Simulation summary

When ordered NiSi0.25Ge0.75 (P21/m, monoclinic) is calculated with LDA, the formation energy is -0.44 eV/atom.

When ZrSSe (C2/m, monoclinic) is calculated with LDA (remark: doubtful: it includes the strain energy of another functional's geometry), the formation energy is -1.50 eV/atom.

When PbGe5C6 (P3m1, trigonal) is calculated with PET-MAD-S 1.6 (machine-learned potential), the formation energy is 0.63 eV/atom.

We ran LDA on LuTaO4 (lutetium tantalate) (Pc, monoclinic) (remark: doubtful) and found that its formation energy is -3.55 eV/atom.